crystal & case & functional & remark & result \\
\hline
alpha-Al$_2$O$_3$ & sodium substituting for aluminum, total magnetic moment 3 μB for q = +1 and 2 μB for q = 0 & DD-r²SCAN & the spin is unsure & charge-state transition level (+1/0) referenced to the VBM 1.79 eV; charge-state transition level (+1/0) under the CBM 8.36 eV \\
tetragonal (P42/nmc) HfO2 with Sr on 6.25% of the cation sites and Ta on 12.5% of the cation sites & stress-free, one quasi-random Hf26Ta4Sr2O64 cell & HSE06 on r²SCAN+rVV10 geometries & not checked against measurements; the tetragonal cell is distorted, and is tetragonal only on average & calculated bandgap energy (counting any defect levels) 5.1 eV \\